Simulation summary

crystal, space group, system, functional, remark, result
hexagonal Co, P63/mmc, "decohesion at a (0001) layer of interstitial hydrogen atoms, H areal density 4.78 nm⁻², i.e. 1 per 4 in-plane primitive cells, uncharged cell, interlayer spacing 1.98 Å at the cut", PBEsol, -, max. atomic magnetic moment (rigid opening displacement δ = 0.25 Å) 1.74 μB; max. atomic magnetic moment (rigid opening displacement δ = 0.45 Å) 1.76 μB; max. atomic magnetic moment (rigid opening displacement δ = 0.52 Å) 1.77 μB; max. atomic magnetic moment (rigid opening displacement δ = 0.65 Å) 1.78 μB; max. atomic magnetic moment (rigid opening displacement δ = 0.9 Å) 1.79 μB; max. atomic magnetic moment (rigid opening displacement δ = 1.4 Å) 1.80 μB
Rh, Fm-3m, "free-standing 0.76 nm thick (100) film, 4 atomic layers", r²SCAN, "magnetic here, unlike the bulk, perhaps spuriously; functionals differ widely on its moments", "largest atomic moment, m_max 0.62 μB; minimum local magnetic moment (negative if antiparallel to the largest) 0.20 μB; net magnetic moment per 4-atom cell (sum of atomic moments) 1.64 μB"